Calculated properties

- Be₅Sc [P6/mmm]: r2SCAN crystal density 2.39 g/cm3, energy relative to competing phases -36 meV/atom, E_coh 4.05 eV/atom, total density of states (TDOS) at EF 0.24 per eV per atom [measured: density 2.381 g/cm³ (X-ray density)]
- β-gallium(III) selenide [Cc]: r2SCAN crystal density 4.95 g/cm3, energy relative to competing phases -21 meV/atom, E_coh 3.36 eV/atom [measured: Ga2Se3 (phase not stated): cohesive energy 3.37 eV per atom (heats of formation)]
- BaPt₃Si [P4mm]: r2SCAN crystal density 12.63 g/cm3, energy relative to competing phases 21 meV/atom, E_coh 5.65 eV/atom, total density of states (TDOS) at EF 0.19 per eV per atom
- In₂SnTe [I4̄2d]: r2SCAN crystal density 5.41 g/cm3, energy relative to competing phases 3 meV/atom, E_coh 2.82 eV/atom
- Cu₄Ge₆Zr₃ [I4/mmm]: r2SCAN+rVV10 crystal density 7.75 g/cm3, energy relative to competing phases 17 meV/atom, E_coh 5.00 eV/atom, total density of states (TDOS) at EF 0.23 per eV per atom
- AuMo₂₆ [Im3̄m], without spin polarization: r2SCAN crystal density 10.53 g/cm3, E_coh 5.49 eV/atom, total density of states (TDOS) at EF 0.70 per eV per atom
- Co₂Hf₄In₅ [P2/m]: r2SCAN crystal density 10.70 g/cm3, energy relative to competing phases -24 meV/atom, E_coh 4.60 eV/atom, total density of states (TDOS) at EF 0.28 per eV per atom
- Na₃SiTe₃ [P2₁/c]: r2SCAN+rVV10 crystal density 3.75 g/cm3, energy relative to competing phases 4 meV/atom, E_coh 3.05 eV/atom [measured: density 3.7 g/cm³ (K6Sn2Te6 type, direct density measurement)]
- Fe5Al4Si [P4/mmm]: r2SCAN crystal density 5.72 g/cm3, energy relative to competing phases 29 meV/atom, E_coh 4.47 eV/atom, total density of states (TDOS) at EF 0.39 per eV per atom
- BiPb₁₅Te₁₆ [Im3̄m]: HSEsol crystal density 8.36 g/cm3, energy relative to competing phases 22 meV/atom
- Cu₂InZr₂ [P4₂/mnm]: r2SCAN crystal density 7.90 g/cm3, energy relative to competing phases -61 meV/atom, E_coh 4.66 eV/atom, total density of states (TDOS) at EF 0.41 per eV per atom
- Sc16Ge15SiO56 [R-3m]: r2SCAN crystal density 5.15 g/cm3, energy relative to competing phases 5 meV/atom, E_coh 6.06 eV/atom
- Al₂BiNdO₆ [Imm2]: HSE06 crystal density 7.84 g/cm3, energy relative to competing phases 48 meV/atom
- rock-salt ZrN [Fm-3m]: r2SCAN crystal density 7.25 g/cm3, E_coh 7.18 eV/atom, total density of states (TDOS) at EF 0.325 per eV per atom [measured: density 7.32 g/cm³ (fcc), cohesive energy 7.52 eV per atom (NaCl type)]
- P₄Pd₂Ra [I4/mmm]: r2SCAN crystal density 6.55 g/cm3, energy relative to competing phases 29 meV/atom, E_coh 4.03 eV/atom, total density of states (TDOS) at EF 0.26 per eV per atom
- MoSi2-type Ti₂Zn: r2SCAN crystal density 5.55 g/cm3, energy relative to competing phases -5 meV/atom, E_coh 3.79 eV/atom, total density of states (TDOS) at EF 0.90 per eV per atom
- BiGeTe3 [P-31m]: r2SCAN+D4 crystal density 6.40 g/cm3, energy relative to competing phases -33 meV/atom
- Ca3La4O9 [Cc]: r2SCAN crystal density 5.69 g/cm3, energy relative to competing phases 70 meV/atom, E_coh 6.41 eV/atom
- CuHfMnSe₄ [Imma]: r2SCAN crystal density 6.56 g/cm3, energy relative to competing phases 22 meV/atom, E_coh 4.35 eV/atom, total density of states (TDOS) at EF 0.29 per eV per atom
- K₃Nb(O₂)₄ (potassium tetraperoxoniobate) [I4̄2m]: r2SCAN+rVV10 crystal density 3.21 g/cm3, energy relative to competing phases 101 meV/atom, E_coh 4.28 eV/atom
- CsHg(NO3)Br2 [P63/mmc]: r2SCAN+rVV10 crystal density 4.97 g/cm3, energy relative to competing phases 40 meV/atom, E_coh 3.10 eV/atom
- AsHoPt [P6₃/mmc]: r2SCAN crystal density 12.14 g/cm3, energy relative to competing phases -3 meV/atom, total density of states (TDOS) at EF 0.21 per eV per atom
- BNi₃₂ [Pm3̄m], without spin polarization: r2SCAN crystal density 9.21 g/cm3, E_coh 4.59 eV/atom, total density of states (TDOS) at EF 2.979 per eV per atom
- Na2VF5 [P21/c]: r2SCAN+rVV10 crystal density 3.21 g/cm3, energy relative to competing phases 0 meV/atom, E_coh 4.66 eV/atom